{"compound": "Na3Li3TePo2", "space_group": "Imm2", "system": "+2.25% uniaxial strain along [001], other dimensions held", "method": "SCAN", "calculated energy band gap [eV]": 2.23}
{"compound": "Ga5AlP4Sb2", "space_group": "Pmm2, no. 25", "system": "+1.5% (001) biaxial strain, out-of-plane dimension fixed", "method": "HSE06 hybrid DFT", "calculated energy band gap [eV]": 1.00}